{"compound": "tetragonal RuFePb2O6", "space_group": "I4mm, no. 107", "method": "HSE06", "enthalpy of formation [eV/atom]": -1.17}
{"compound": "rhombohedral MgSiO3 (magnesium metasilicate)", "space_group": "R-3, no. 148", "system": "temperature: 300", "method": "Boltzmann equation in PET-MAD, on a structure that the potential relaxed and DFT didn't", "average phonon thermal conductivity at 300 K from Boltzmann transport with an ML potential [W m⁻¹ K⁻¹]": 23.28, "κph at 300 K along the most thermally conductive direction, from the BTE using a machine learning potential (MLP) [W m⁻¹ K⁻¹]": 25.55, "lattice thermal conductivity along the least conductive direction at 300 K (BTE, machine-learned potential) [W m⁻¹ K⁻¹]": 18.75, "κph anisotropy ratio (max/min, 300 K, MLFF + BTE)": 1.36, "mean phonon thermal conductivity κph at 300 K for isotopically pure material (Boltzmann transport, machine-learned force field) [W m⁻¹ K⁻¹]": 23.74, "average fractional linewidth Γ/ω at T = 300 K from the phonon BTE with an ML potential [%]": 0.94, "experiment": "MgSiO3 (enstatite, Pbca): thermal conductivity 4.34 W/(m K) (293 K)"}